First-principles data

formula & symmetry & case & method & remark & result & experiment \\
\hline
SrCa$_2$Nb$_3$O$_9$ & P$\bar{3}$m1 & - & DFT-PBEsol & - & density of states within about 0.4 eV of the Fermi level 0.236 states/eV per atom & - \\
PbGe$_2$F$_6$ & C2/m & - & DFT (LDA) & doubtful: it includes the strain energy of another functional's geometry & formation energy -2.30 eV/atom & - \\
CrAl$_4$ & - & (101)-cut slab, ~12 Å slab cut parallel to {215} of the tetragonal parent structure, with In occupying the outermost Al sites & DFT-PBEsol & - & calculated band gap 0.00 eV & - \\
KCdFBrCl & Pm & - & DFT-PBEsol & - & volume 26.7 Å³/atom & - \\
BaCaPb$_2$Sn$_4$O$_{12}$ & P4/mmm & - & DFT-PBEsol & doubtful & hole mass (harmonic mean over directions) 1.333 m_e & - \\
Co$_6$PtNi$_2$Al$_3$ & C2/m & neutral vacancy on the Co sublattice (next to 4 Al, 4 Co, 3 Ni and 1 Pt), supercell size: 24 atoms, reference: pure elements & DFT-HSE06 & doubtful: it includes the strain energy of another functional's geometry & formation energy 0.00 eV & - \\
(11$\bar{2}$0)-oriented PrAlH$_6$ surface & R$\bar{3}$m & 6.3-Å-thick slab & DFT-PBEsol & - & ionization potential 4.20 eV & - \\
Zr$_6$Ru$_5$Pd & Immm & - & HISS & - & density of states within about 0.4 eV of the Fermi level 0.422 states/eV per atom & - \\
ZrTaAlC & Imm2 & - & r²SCAN+D3(BJ)-ATM+SOC & doubtful: it includes the strain energy of another functional's geometry & energy of mixing from Ta2AlC and Zr2AlC in the P63/mmc structure -7.092 meV/atom & - \\
Ba$_2$SrMg & P4mm & - & DFT-r2SCAN & - & lattice constant a 4.327 Å; lattice constant c 11.14 Å; density 3.078 g/cm³; mean distance to the nearest neighbour 3.843 Å; shortest distance between two atoms 3.630 Å & - \\
zinc blende InP & F$\bar{4}$3m & substitutional Ta on the In site, site fraction 1/16 & MS-B86bl & doubtful: it includes the strain energy of another functional's geometry & substitution energy 1.63 eV & - \\
LaCo$_3$CuC & P6/mmm & substitutional Ge on the C site, site fraction 1/6 & DFT-PBEsol & - & density of states within about 0.4 eV of the Fermi level 0.980 states/eV per atom & - \\
Ti4C3S & P63/mmc & N substituting for C (site 2 of 2), 5.56% N & DFT-HSE06 & - & density of states within about 0.4 eV of the Fermi level 0.243 states/eV per atom & - \\
Sr$_2$CdO$_3$ & Immm & neutral interstitial F, supercell size: 30 atoms, reference: pure elements & SevenNet-0 (machine-learned potential) & - & formation energy -1.70 eV & - \\
Ge11Si & R3 & neutral Ge vacancy (site 6 of 7), 48-atom cell & DFT-r2SCAN & - & mean outward shift of the defect site's first shell of neighbours -0.283 Å; largest shift of a host atom 0.430 Å & - \\
Sr$_3$SeTe$_2$ & Immm & - & DFT-PBEsol & - & bulk modulus 39 GPa & - \\
FeIrO$_4$ & I4$_1$md & neutral vacancy on the Ir sublattice, 24-atom supercell & DFT (LDA) & - & density of states within about 0.4 eV of the Fermi level 0.603 states/eV per atom; spin polarisation near the Fermi level 7.34 %; net spin moment of the cell 0.841 μB; largest spin moment on one atom 1.480 μB & - \\
PtNiSi & P4/nmm & substitutional In on the Si site, site fraction 1/8 & DFT-r2SCAN & - & density of states within about 0.4 eV of the Fermi level 0.183 states/eV per atom & - \\
Au$_2$In$_2$SnSb & P$\bar{4}$m2 & substitutional Pb on the Sb site, site fraction 1/4 & DFT (LDA) & doubtful: it includes the strain energy of another functional's geometry & substitution energy -0.07 eV & - \\
(100)-oriented Sr$_3$Ga$_4$ surface & Immm & 10.7-Å-thick slab & DFT-HSE06 & doubtful: it includes the strain energy of another functional's geometry & surface energy 0.82 J/m2 & - \\
Ca$_2$Pt$_7$CuP$_3$ & I$\bar{4}$m2 & neutral vacancy on the Ca sublattice, 26-atom supercell & r²SCAN+SOC & - & density of states within about 0.4 eV of the Fermi level 0.467 states/eV per atom & - \\
Ti$_2$Mo$_2$S$_5$Se$_3$ & P3m1 & neutral vacancy on the Mo sublattice (next to 3 S and 3 Se), 36-atom supercell & HSE06+D3(BJ) & - & density of states within about 0.4 eV of the Fermi level 0.239 states/eV per atom & - \\
(11$\bar{2}$0)-oriented CdZn$_4$Se$_4$Te surface & R3m & 8.2-Å-thick slab & DFT-HSE06 & - & mean distance to the nearest neighbour 2.464 Å; distance between the film's outermost nuclei 7.635 Å; shortest distance between two atoms 2.402 Å & - \\
Hf$_4$Mo$_3$ & C2/m & - & DFT-HSE06 & - & density of states within about 0.4 eV of the Fermi level 0.865 states/eV per atom & - \\
rutile (TiO$_2$) & - & (001) face, 5.9-Å-thick slab & rigid-ion Morse (force field) & doubtful & surface energy 1.66 J/m2 & TiO2 (rutile, P42/mnm): mean surface energy = 2.2 J/m² (calorimetry) \\
FeCo3Ge & Cmcm & (001) surface, 7.9 Å film & DFT-HSE06 & doubtful: it includes the strain energy of another functional's geometry & surface energy 1.89 J/m2 & - \\
ZrNi6Si6 & P6/mmm & - & MACE-MPA-0 (machine-learned potential) & - & volume 12.2 Å³/atom & - \\
In6GaSb7 & P1 & neutral In vacancy (site 2 of 6), 28-atom cell & DFT-r2SCAN & - & mean outward shift of the defect site's first shell of neighbours -0.341 Å; largest shift of a host atom 0.442 Å & - \\
MoPd$_3$ & I4/mmm & - & DFT-r2SCAN & - & volume 14.8 Å³/atom & - \\
TaWGeSi$_3$ & P4mm & neutral W on the Ta site, 24-atom supercell & optB88-vdW & - & density of states within about 0.4 eV of the Fermi level 0.244 states/eV per atom & - \\
(100)-oriented AgHg$_2$AlSe$_4$ surface & I$\bar{4}$2m & 6.0-Å-thick slab & DFT-r2SCAN & - & electron affinity 4.08 eV & - \\
In$_7$GaTe$_3$Se$_5$ & P3m1 & neutral vacancy on the In sublattice (site 1 of 7), supercell size: 48 atoms, reference: pure elements & r²SCAN+D4 & doubtful: it includes the strain energy of another functional's geometry & formation energy 3.22 eV & - \\